Simulation summary

Calculations on rhombohedral In6 Mg12 Ru1 (R-3) with r2SCAN meta-GGA yield an electrons per atom (filled shells, Ru 4d) of 7.9, a band centre from the Fermi level (filled shells, Ru 4d) of -1.92 eV, an electrons per atom (filled shells, In 5s) of 1.5, a band centre from the Fermi level (filled shells, In 5s) of -5.86 eV, an electrons per atom (filled shells, In 5p) of 3.2 and a band centre from the Fermi level (filled shells, In 5p) of -3.00 eV.
With r2SCAN+rVV10, we obtain for tetragonal Ca2 In1 O1 Sr1 (P4/mmm) a mean interband ε2 from 800 to 2500 nm of 3.5.
With r2SCAN+rVV10, we obtain for triclinic C24H24MnN6O10 (P-1) a magnetic moment of 0.08 μB/atom.
With r2SCAN+U, we obtain for orthorhombic Am1 La1 Mn2 O6 (Pmc2_1) an energy above hull of 13 meV/atom, a density of 8.02 g/cm³ and a formation energy with spin-orbit coupling of -2.873 eV/atom.